Simulation summary

Within DFT (PBEsol), lithium tantalum bismuth oxide (Li$_2$TaBiO$_6$) (space group R3) (under biaxial strain of +1% in the (0001) plane) is found to have a volume of 11.2 Å³/atom. Within r2SCAN meta-GGA, ordered Ga$_{0.2}$Al$_{0.8}$P (space group I$\bar{4}$) is found to have a hole mass (harmonic mean over directions) of 0.337 m_e. YSc2InN4 (space group R3m) was studied in TM, where its hole mass (harmonic mean over directions) equals 0.420 m_e. Cu7Te (space group Fm-3m) was studied in HSE06 hybrid DFT (remark: doubtful: it includes the strain energy of another functional's geometry), where its formation energy equals 0.13 eV/atom. Within r2SCAN meta-GGA, vanadium cobalt selenide (V$_6$CoSe$_2$) (space group P$\bar{6}$2m) (with the lattice vectors of Ti$_6$CoSe$_2$) (remark: doubtful: two programs disagree under PBEsol) is found to have a net magnetic moment of 0.16 μB/atom. Within DFT (PBEsol), CaNiBN (space group P4/nmm) is found to have a bulk modulus of 140 GPa. ZrPtNi$_4$ intermetallic (space group F$\bar{4}$3m) (at 2.5 GPa) was studied in LDA (VWN), where its density of states within about 0.2 eV of the Fermi level equals 1.060 states/eV per atom. Within DFT-LDA, zinc orthogermanate (space group Cmc2$_1$) (remark: doubtful: it includes the strain energy of another functional's geometry) is found to have a formation energy of -1.78 eV/atom. Within SOGGA, Al$_3$In$_2$As$_4$Sb (space group Cm) is found to have a formation energy of -0.21 eV/atom. Ta$_2$CSb (space group P6$_3$/mmc) was studied in SevenNet-0 (machine-learned potential), where its formation energy equals -0.40 eV/atom. Within MACE-MPA-0 (machine-learned potential), sodium aluminum sulfide (NaAlS$_2$) (space group I$\bar{4}$m2) is found to have a lowest optical phonon at the zone centre (negative if imaginary) of 83.29 cm⁻¹. Cr$_2$ZrSiC$_4$ (space group P3m1) was studied in HSE06 hybrid DFT (remark: without LO-TO splitting), where its highest zone-center phonon frequency equals 740 cm-1. ScKTe2 (space group P-421m) was studied in HSE06 hybrid DFT, where its formation energy equals -1.20 eV/atom. ordered Cd$_{0.25}$Zn$_{0.75}$O (space group P$\bar{4}$m2) was studied in BLYP, where its formation energy equals -1.40 eV/atom. CdSe (space group R3m) (on the lattice of CdS) was studied in GW (G₀W₀@r²SCAN), where its computed band gap equals 1.75 eV. In experiments on unstrained CdSe (P63mc), the band gap is 1.74 eV (300 K). Within r²SCAN+D4, CdBaS$_2$O$_8$ (space group R$\bar{3}$) (with the lattice vectors of BaMgS$_2$O$_8$) (remark: without LO-TO splitting) is found to have a highest zone-center phonon frequency of 1181 cm-1.